{"formula": "H3BOF4", "sg": "P-1", "case": "at 4.5 GPa", "xc": "r2SCAN+D3(BJ)", "theoretical band gap Eg [eV]": 9.29}
{"formula": "RbBrF₂", "sg": "P6₃/mmc", "xc": "HSE06+BSE", "binding energy E_bind of the lowest momentum-direct exciton [eV]": 3.672, "spectral position of the lowest-energy bright exciton [eV]": 3.074}
{"formula": "LaNiCuGa", "sg": "R3m", "xc": "LDA", "DOS within ~0.2 eV of EF [states/eV per atom]": 0.699, "mean Fermi velocity ⟨vF⟩ [10⁵ m/s]": 3.988}
{"formula": "Cu₅Si", "sg": "P6̄2m", "case": "-3% axial strain in the [112̄0] direction", "xc": "HISS", "DOS within ~0.2 eV of EF [states/eV per atom]": 0.202, "energy difference ΔE with respect to the unstrained lattice [meV atom⁻¹]": 0.720, "axial stress under uniaxial loading (tensile positive) [GPa]": -0.959}
{"formula": "ScCuGa₂", "sg": "R3̄m", "xc": "PBEsol", "resistivity ρ at 300 K [μΩ cm]": 21.6}
{"formula": "CsGaAsH", "sg": "P3m1", "xc": "PBEsol", "GH [GPa]": 21.45, "Young's modulus (Voigt–Reuss–Hill average) [GPa]": 53.17, "elastic constant C11 [GPa]": 79.22, "elastic constant C12 [GPa]": 21.75, "elastic constant C13 [GPa]": 18.23}
{"formula": "Ce₂N₂Te", "sg": "P3̄m1", "xc": "HSE06", "D_calc [g/cm3]": 7.296, "average nearest-neighbor distance ⟨dNN⟩ [Å]": 2.424, "unit cell dimension a [Å]": 3.950, "lattice constant c [Å]": 7.341, "average nearest-neighbor distance at the 12-coordinate Te site [Å]": 3.433}
{"formula": "KPS", "sg": "P2₁/m", "xc": "SCAN", "E_form [eV atom⁻¹]": -0.79}
{"formula": "MgZnO₂", "sg": "P4̄m2", "case": "under 5 GPa pressure", "xc": "PBEsol on HSE06 bands + SOC", "spherically averaged electron mobility μn (300 K) [cm2/V·s]": 196.4, "in-plane (basal) electron mobility at 300 K [cm2/V·s]": 198.1, "c-axis electron mobility μn (300 K) [cm2/V·s]": 193.1}
{"formula": "Pb₃Ge₁₁", "sg": "R3m", "case": "constrained to the Sn₃Ge₁₁ lattice", "xc": "PBEsol", "DOS within ~0.4 eV of EF [states/eV per atom]": 0.145}
{"formula": "SrMgAgSn₂", "sg": "I4̄m2", "case": "+3% axial strain along [001] at fixed cross-section", "xc": "OFR2", "DOS within ~0.2 eV of EF [states/eV per atom]": 0.225, "energy difference ΔE with respect to the unstrained lattice [meV atom⁻¹]": 6.753, "axial stress under uniaxial loading (tensile positive) [GPa]": 2.839}
{"formula": "PbOsF₆", "sg": "R3̄", "xc": "BEEF-vdW", "remark": "doubtful: it includes the strain energy of another functional's geometry", "E_form [eV atom⁻¹]": -2.00}